Simulation summary

| formula | symmetry | system | theory | net magnetization [Bohr magnetons per atom] |
|---|---|---|---|---|
| MoGaOBr4 | C2 | - | DFT (LDA) | 0.14 |
| VSe2 | R-3m | - | r²SCAN+D3(BJ)-ATM | 0.36 |
| MoCd4 | Im-3m | on the lattice of MoIn4 | DFT (PBEsol) | 0.43 |
| Ca4Pt2FeNiN2 | I4/mmm | (001)-plane biaxial strain: -1.6% | r²SCAN+rVV10 | 0.24 |